* amorphous Ga-Zn oxide (Ga:Zn = 5:1), Ga atom (bonded to 4 O; 2.62 Å from the defect) at interstitial H (charge -1; as H on metal; nearest metals Ga at 1.5 Å, Ga at 2.4 Å, Ga at 2.6 Å, Ga at 3.0 Å and Ga at 3.1 Å): r2SCAN (remark: such values missed their lab check; a learned potential made the glass; usually not the lowest form at this charge) quadrupole coupling C_Q of ⁷¹Ga 10.8 MHz, field-gradient asymmetry η 0.36
* amorphous mixed oxide of indium, gallium and zinc in the atomic proportions 1:4:1, Ga atom (bonded to 4 O; 2.80 Å from the defect) at interstitial H (charge -1; as a hydroxyl; nearest metals Ga at 2.5 Å, Ga at 2.6 Å, In at 2.8 Å, Ga at 2.8 Å and Ga at 3.6 Å): r2SCAN (remark: such values missed their lab check; a learned potential made the glass; metals trap two of the electrons, and in HSE06 such forms are almost never as stable as charge +1) quadrupole coupling C_Q of ⁷¹Ga 14.0 MHz, field-gradient asymmetry η 0.19
* amorphous indium gallium oxide with an atomic In:Ga ratio of 1:1, Ga atom (bonded to 4 O; 1.78 Å from the defect) at an O vacancy (charge +2; the missing O was bonded to 1 In and 2 Ga; nearest metals Ga at 1.8 Å, Ga at 2.3 Å, In at 2.5 Å, In at 3.1 Å and In at 3.4 Å): LAK on r²SCAN geometries (remark: such values missed their lab check; a learned potential made the glass) quadrupole coupling C_Q of ⁷¹Ga 9.4 MHz
* amorphous mixed oxide of indium, gallium and zinc in the atomic proportions 1:2:1, Ga atom (bonded to 5 O; 3.25 Å from the defect) at interstitial H (charge -1; as H on metal; nearest metals Ga at 1.6 Å, Zn at 2.2 Å, Zn at 2.6 Å, Ga at 3.1 Å and Ga at 3.2 Å): HSE06 on r²SCAN geometries (remark: such values missed their lab check; a learned potential made the glass; usually not the lowest form at this charge; includes a lasting rearrangement of the glass) quadrupole coupling C_Q of ⁷¹Ga 12.8 MHz
* amorphous In-Ga oxide (In:Ga = 1:5), Ga atom (bonded to 5 O at 1.93 to 1.95 Å), defect-free, quenched sample 4: LAK on r²SCAN geometries (remark: such values missed their lab check; a learned potential made the glass) quadrupole coupling C_Q of ⁷¹Ga 22.6 MHz
* amorphous In-Ga-Zn oxide (In:Ga:Zn = 3:2:1), Ga atom (bonded to 5 O; to 4 O without the defect; 3.98 Å from the defect) at an O vacancy holding one H (charge -1; as H on metal; the missing O was bonded to 2 In, 1 Ga and 1 Zn; nearest metals Zn at 1.8 Å, Ga at 2.0 Å, In at 2.2 Å, In at 2.6 Å and In at 3.3 Å): HSE06 on r²SCAN geometries (remark: such values missed their lab check; a learned potential made the glass; it may ionize in a larger cell; metals trap two of the electrons, and in HSE06 such forms are almost never as stable as charge +1; includes a lasting rearrangement of the glass) quadrupole coupling C_Q of ⁷¹Ga 9.3 MHz
* amorphous indium gallium oxide with an atomic In:Ga ratio of 1:2, Ga atom (bonded to 4 O; to 5 O without the defect; 2.58 Å from the defect) at an O vacancy (charge 0; the missing O was bonded to 1 In and 2 Ga; nearest metals Ga at 1.2 Å, In at 2.2 Å, Ga at 2.6 Å, Ga at 2.8 Å and Ga at 3.5 Å): LAK on r²SCAN geometries (remark: such values missed their lab check; a learned potential made the glass) quadrupole coupling C_Q of ⁷¹Ga 28.9 MHz
* amorphous mixed oxide of indium, gallium and zinc in the atomic proportions 1:1:4, Ga atom (bonded to 4 O at 1.84 to 1.90 Å), defect-free, quenched sample 6: r²SCAN with semicore states (remark: such values missed their lab check; a learned potential made the glass) quadrupole coupling C_Q of ⁷¹Ga 18.0 MHz
* amorphous mixed oxide of indium, gallium and zinc in the atomic proportions 4:1:1, Ga atom (bonded to 4 O at 1.79 to 1.89 Å), defect-free, quenched sample 6: LAK on r²SCAN geometries (remark: such values missed their lab check; a learned potential made the glass) quadrupole coupling C_Q of ⁷¹Ga 21.4 MHz
* amorphous mixed oxide of indium, gallium and zinc in the atomic proportions 1:3:6, Ga atom (bonded to 4 O; 3.88 Å from the defect) at interstitial H (charge -1; as a hydroxyl; nearest metals Zn at 2.4 Å, Zn at 2.4 Å, Ga at 2.6 Å, In at 2.7 Å and Ga at 3.0 Å): HSE06 on r²SCAN geometries (remark: such values missed their lab check; a learned potential made the glass; metals trap two of the electrons, and in HSE06 such forms are almost never as stable as charge +1; includes a lasting rearrangement of the glass) quadrupole coupling C_Q of ⁷¹Ga 13.8 MHz
* amorphous mixed oxide of indium, gallium and zinc in the atomic proportions 3:1:2, Ga atom (bonded to 5 O; to 4 O without the defect; 2.29 Å from the defect) at interstitial H (charge +1; as a hydroxyl; nearest metals Ga at 2.3 Å, In at 2.7 Å, In at 2.7 Å, In at 2.9 Å and In at 2.9 Å): r2SCAN (remark: such values missed their lab check; a learned potential made the glass; includes a lasting rearrangement of the glass) quadrupole coupling C_Q of ⁷¹Ga -8.6 MHz, field-gradient asymmetry η 0.55
* amorphous In-Ga oxide (In:Ga = 2:1), Ga atom (bonded to 6 O; to 5 O without the defect; 2.58 Å from the defect) at an O vacancy holding two H (charge +2; as one H on metal and a hydroxyl; the missing O was bonded to 2 In and 1 Ga; nearest metals Ga at 1.9 Å, In at 2.2 Å, In at 2.2 Å, In at 3.4 Å and In at 3.7 Å): LAK on r²SCAN geometries (remark: such values missed their lab check; a learned potential made the glass) quadrupole coupling C_Q of ⁷¹Ga 24.9 MHz
* amorphous mixed oxide of indium, gallium and zinc in the atomic proportions 2:1:2, Ga atom (neighbours O at 1.79, 1.82, 1.84 and 1.90 Å; nearest metal In at 2.83 Å; 2.52 Å from the defect) at an O vacancy (charge +2; the missing O was bonded to 2 In, 1 Ga and 1 Zn; nearest metals Zn at 2.0 Å, Ga at 2.5 Å, In at 2.6 Å, In at 2.7 Å and Ga at 2.8 Å): HSE06 on r²SCAN geometries (remark: such values missed their lab check; a learned potential made the glass) quadrupole coupling C_Q of ⁷¹Ga 18.6 MHz, field-gradient asymmetry η 0.87
* amorphous mixed oxide of indium, gallium and zinc in the atomic proportions 2:3:1, Ga atom (bonded to 5 O at 1.81 to 2.02 Å), defect-free, quenched sample 3: r²SCAN with semicore states (remark: such values missed their lab check; a learned potential made the glass) quadrupole coupling C_Q of ⁷¹Ga -13.4 MHz
* amorphous gallium zinc oxide with an atomic Ga:Zn ratio of 1:1, Ga atom (bonded to 4 O; 2.60 Å from the defect) at interstitial H (charge -1; as a hydroxyl; nearest metals Zn at 2.4 Å, Ga at 2.5 Å, Ga at 2.6 Å, Zn at 2.6 Å and Ga at 2.9 Å): HSE06 on r²SCAN geometries (remark: such values missed their lab check; a learned potential made the glass; metals trap two of the electrons) quadrupole coupling C_Q of ⁷¹Ga 19.7 MHz
* amorphous mixed oxide of indium, gallium and zinc in the atomic proportions 2:1:3, Ga atom (bonded to 4 O at 1.84 to 1.91 Å), defect-free, quenched sample 7: LAK on r²SCAN geometries (remark: such values missed their lab check; a learned potential made the glass) quadrupole coupling C_Q of ⁷¹Ga 14.3 MHz
* a-InGaZnO₄ at a low density of 4.75 g/cm³, Ga atom (bonded to 4 O; 3.07 Å from the defect) at an O vacancy (charge 0; the missing O was bonded to 2 In and 1 Ga; nearest metals Ga at 1.4 Å, In at 2.0 Å, In at 2.0 Å, Ga at 3.1 Å and Zn at 3.1 Å): r2SCAN (remark: such values missed their lab check; a learned potential made the glass; the sign means little, as η is near 1) quadrupole coupling C_Q of ⁷¹Ga 16.5 MHz, field-gradient asymmetry η 0.90
* amorphous In-Ga-Zn oxide (In:Ga:Zn = 5:1:6), Ga atom (bonded to 4 O; 2.62 Å from the defect) at interstitial H (charge -1; as a hydroxyl; nearest metals Zn at 2.5 Å, Zn at 2.6 Å, Ga at 2.6 Å, Zn at 2.7 Å and Zn at 3.0 Å): r2SCAN (remark: such values missed their lab check; a learned potential made the glass; it may ionize in a larger cell; metals trap two of the electrons, and in HSE06 such forms are almost never as stable as charge +1; includes a lasting rearrangement of the glass) quadrupole coupling C_Q of ⁷¹Ga 20.9 MHz, field-gradient asymmetry η 0.11
* amorphous Ga2O3, Ga atom (bonded to 5 O; 3.74 Å from the defect) at an O vacancy (charge +2; the missing O was bonded to 3 Ga; nearest metals Ga at 2.2 Å, Ga at 2.5 Å, Ga at 2.5 Å, Ga at 3.0 Å and Ga at 3.6 Å): HSE06 on r²SCAN geometries (remark: such values missed their lab check; a learned potential made the glass; the sign means little, as η is near 1) quadrupole coupling C_Q of ⁷¹Ga -5.7 MHz
* amorphous gallium zinc oxide with an atomic Ga:Zn ratio of 1:2, Ga atom (with a share of the trapped electrons; neighbours O at 1.90, 1.90, 2.08 and 2.12 Å; nearest metal Zn at 2.85 Å; 1.8 Å from the defect) at an O vacancy (charge 0; the missing O was bonded to 1 Ga and 3 Zn; nearest metals Zn at 1.6 Å, Zn at 1.7 Å, Ga at 1.8 Å, Zn at 2.3 Å and Zn at 3.5 Å): r2SCAN (remark: such values missed their lab check; a learned potential made the glass; the sign means little, as η is near 1) quadrupole coupling C_Q of ⁷¹Ga 7.5 MHz, field-gradient asymmetry η 0.93
* amorphous mixed oxide of indium, gallium and zinc in the atomic proportions 1:3:2, Ga atom (bonded to 4 O at 1.84 to 1.88 Å), defect-free, quenched sample 8: LAK on r²SCAN geometries (remark: such values missed their lab check; a learned potential made the glass) quadrupole coupling C_Q of ⁷¹Ga 18.4 MHz
* amorphous In-Ga-Zn oxide (In:Ga:Zn = 1:1:2), Ga atom (bonded to 4 O; 3.51 Å from the defect) at an O vacancy (charge +2; the missing O was bonded to 1 Ga and 3 Zn; nearest metals Zn at 2.1 Å, Zn at 2.3 Å, Ga at 2.9 Å, Zn at 2.9 Å and Zn at 3.4 Å): HSE06 on r²SCAN geometries (remark: such values missed their lab check; a learned potential made the glass) quadrupole coupling C_Q of ⁷¹Ga 8.4 MHz
* amorphous gallium zinc oxide with an atomic Ga:Zn ratio of 2:1, Ga atom (with a share of the trapped electrons; neighbours O at 1.83, 1.83 and 2.00 Å; nearest metal Ga at 2.42 Å; 1.48 Å from the defect) at an O vacancy with one H 3.6 Å away (charge -1; as H on metal; the missing O was bonded to 2 Ga and 1 Zn; the metals nearest to the vacant site are Ga at 1.5 Å, Ga at 1.6 Å, Zn at 2.1 Å, Ga at 3.2 Å and Ga at 3.2 Å): HSE06 on r²SCAN geometries (remark: such values missed their lab check; a learned potential made the glass; metals trap two of the electrons; includes a lasting rearrangement of the glass) quadrupole coupling C_Q of ⁷¹Ga 27.8 MHz, field-gradient asymmetry η 0.82
* amorphous mixed oxide of indium, gallium and zinc in the atomic proportions 2:1:1, Ga atom (with a share of the trapped electrons; neighbours O at 1.87, 1.95 and 1.96 Å; nearest metal In at 2.66 Å; 1.62 Å from the defect) at an O vacancy with one H 2.3 Å away (charge -1; as H on metal; the missing O was bonded to 1 In, 1 Ga and 1 Zn; the metals nearest to the vacant site are Ga at 1.6 Å, In at 1.8 Å, Zn at 2.6 Å, Zn at 2.9 Å and Ga at 3.4 Å): HSE06 on r²SCAN geometries (remark: such values missed their lab check; a learned potential made the glass; metals trap two of the electrons, and in HSE06 such forms are almost never as stable as charge +1) quadrupole coupling C_Q of ⁷¹Ga -25.5 MHz, field-gradient asymmetry η 0.75
* amorphous In-Ga-Zn oxide (In:Ga:Zn = 3:1:1), Ga atom (bonded to 4 O; 2.89 Å from the defect) at an O vacancy with one H 2.9 Å away (charge -1; as H on metal; the missing O was bonded to 2 In, 1 Ga and 1 Zn; the metals nearest to the vacant site are In at 1.4 Å, Ga at 1.7 Å, In at 2.5 Å, Zn at 2.5 Å and In at 3.6 Å): HSE06 on r²SCAN geometries (remark: such values missed their lab check; a learned potential made the glass; metals trap two of the electrons, and in HSE06 such forms are almost never as stable as charge +1) quadrupole coupling C_Q of ⁷¹Ga -20.8 MHz